First-principles data

Task: estimate the DFT (PBEsol) result for monoclinic ordered Ge0.875Si0.125 [Cm, #8] ([100]–[010] shear strain: +2.25%).
Answer: frequency of the lowest Γ-point optical mode (negative values denote imaginary frequencies) 58.41 cm⁻¹

Task: estimate the r2SCAN meta-GGA result for Sc2InGaN4 [Cmmm].
Answer: frequency of the lowest Γ-point optical mode (negative values denote imaginary frequencies) 82.52 cm⁻¹

Task: estimate the HSE06 hybrid DFT result for trigonal ordered Rb0.5K0.5ZnP [P-3m1, #164].
Answer: frequency of the lowest Γ-point optical mode (negative values denote imaginary frequencies) 55.79 cm⁻¹

Task: estimate the r2SCAN meta-GGA result for tetragonal MgLi2SiTe4 [I-42m, #121] (uniaxially strained by +1% along [100]).
Answer: frequency of the lowest Γ-point optical mode (negative values denote imaginary frequencies) 51.18 cm⁻¹, direction-averaged optical dielectric constant 5.618 and long-wavelength index of refraction (isotropic average) 2.370

Task: estimate the PET-OMat-S (machine-learned potential) result for Au2GeSSe2 [Cmc21] (remark: doubtful: it relaxed to a cell whose proportions differ from the given one's by over 8%).
Answer: frequency of the lowest Γ-point optical mode (negative values denote imaginary frequencies) 25.65 cm⁻¹

Q: What does DFT (PBEsol) give for cubic Ra2ZnTeO6 [Fm-3m, #225]?
A: The frequency of the lowest Γ-point optical mode (negative values denote imaginary frequencies) is 100.5 cm⁻¹.

Task: estimate the PET-OMAD-S (machine-learned potential) result for monoclinic CaAs2 [P21/m, #11].
Answer: frequency of the lowest Γ-point optical mode (negative values denote imaginary frequencies) 69.74 cm⁻¹

Q: What does r2SCAN meta-GGA give for rhombohedral CaPtBr6 [R-3, #148]?
A: The frequency of the lowest Γ-point optical mode (negative values denote imaginary frequencies) is 65.42 cm⁻¹.

Q: What does PET-OMat-S (machine-learned potential) give for tetragonal Al2CS [I-42d, #122]?
A: The frequency of the lowest Γ-point optical mode (negative values denote imaginary frequencies) is 185.2 cm⁻¹, the orientation-averaged phonon thermal conductivity at 300 K is 51.85 W/m-K, the in-plane (⊥ c) lattice thermal conductivity at 300 K is 51.02 W/m-K, the c-axis lattice thermal conductivity at 300 K is 53.52 W/m-K and the mean κ_lat of the monoisotopic crystal at T = 300 K is 52.69 W/m-K.

Task: estimate the DFT (PBEsol) result for KNa2TlBrCl3 [Pm] (-3% biaxial strain in the (001) plane).
Answer: frequency of the lowest Γ-point optical mode (negative values denote imaginary frequencies) 44.89 cm⁻¹

Task: estimate the HSE06 hybrid DFT result for rhombohedral Ga4AlBN6 [R3, #146].
Answer: frequency of the lowest Γ-point optical mode (negative values denote imaginary frequencies) 166.7 cm⁻¹

Task: estimate the DFT (PBEsol) result for hexagonal MnCoGe [P63/mmc, #194] (uniaxially strained by +3% along [11-20]).
Answer: frequency of the lowest Γ-point optical mode (negative values denote imaginary frequencies) 99.51 cm⁻¹

Q: What does DFT (PBEsol) give for monoclinic Cu2ZnGeTe3S [Cm, #8] (uniaxially strained by +3.6% along [010])?
A: The frequency of the lowest Γ-point optical mode (negative values denote imaginary frequencies) is 55.94 cm⁻¹.

Task: estimate the r²SCAN+D3(BJ) result for hexagonal bismuth selenobromide [P63mc, #186] (+1.5% (0001) biaxial strain).
Answer: frequency of the lowest Γ-point optical mode (negative values denote imaginary frequencies) 18.43 cm⁻¹

Task: estimate the HSE06 hybrid DFT result for tetragonal Ir2PdGa3 [P4/mmm, #123] ([100]–[001] shear strain: +1.5%).
Answer: frequency of the lowest Γ-point optical mode (negative values denote imaginary frequencies) 47.76 cm⁻¹

Q: What does r2SCAN meta-GGA give for Ta5Rh [P4/mmm] (+1% biaxial strain in the (001) plane)?
A: The frequency of the lowest Γ-point optical mode (negative values denote imaginary frequencies) is 69.62 cm⁻¹.